Simulation summary

At the HSE06 hybrid DFT level, a Cr substitutional on Al in alpha-alumina [R-3c, no. 167] (charge -2, spin 5/2, about C3 symmetry, nucleus: O with 4 Al at 1.86 to 1.98 Å, 2.99 Å from the atom with the most spin, mean of 3 alike) shows an isotropic part of the ¹⁷O hyperfine tensor of -4.55 MHz, an anisotropic ¹⁷O hyperfine coupling constant b (A∥ = a + 2b) of -0.74 MHz, an e²qQ/h for ¹⁷O of 2.27 MHz, a nuclear quadrupole coupling asymmetry η of 0.42, a spin-up minus spin-down electron count in the atom's Voronoi cell of 0.030 electrons and a s contribution to the site's PAW-sphere spin magnetisation of 0.002 electrons. At the rev-vdW-DF2 level, BCl adsorbed on Rh(100) (remark: this method missed its lab check) shows a formation energy relative to BH3(g), HCl(g) and H2(g) of -3.16 eV.